TaO(C2H4NO2)(OH)3⁻ (aq), octahedral, singlet, ligand bound by 1 amine N and 1 carboxyl O; ligand, in any protonation state: glycinate
functional: B3LYP-D4/C-PCM with 12 explicit outer waters
mean Ta–O_carboxyl distance: 2.199 Å
average distance from tantalum to the coordinated amino nitrogen: 2.363 Å
average Ta–O(oxo) bond length: 1.811 Å
average Ta–OH bond length: 1.984 Å
no. of H-bonds donated to outer H₂O: 3
nHB accepted from outer-shell waters: 7